amorphous ternary oxide containing indium and gallium in a mole ratio of 1 to 1, In atom (bonded to 6 O; 3.60 Å from the defect) at an O vacancy (charge +2; the missing O was bonded to 2 In and 1 Ga; nearest metals In at 2.3 Å, In at 2.4 Å, Ga at 3.3 Å, In at 3.4 Å and In at 3.6 Å) | r2SCAN (remark: not checked against measurements; a learned potential made the glass; without the cell's charged background, about 0.2 eV higher per unit of positive charge; with the core hole its sign may differ) | In 1s BE shift (initial state only) vs. mean In BE of the defect-free film 0.17 eV | initial-state ΔBE(In 1s) vs. the same atom without the defect -0.04 eV